First-principles data

Calculations on an In atom (bonded to 5 O; 3.81 Å from the defect) at an O vacancy holding two H (charge +2; as one H on metal and a hydroxyl; the missing O was bonded to 2 In and 1 Ga; nearest metals Ga at 1.8 Å, In at 2.3 Å, In at 2.4 Å, Ga at 3.2 Å and In at 3.4 Å) in low-density amorphous InGaZnO4 (5.24 g/cm³) with HSE06 on r²SCAN geometries (remark: such values missed their lab check, which had only other elements; a learned potential made the glass) yield a quadrupole coupling C_Q of ¹¹⁵In of 237 MHz.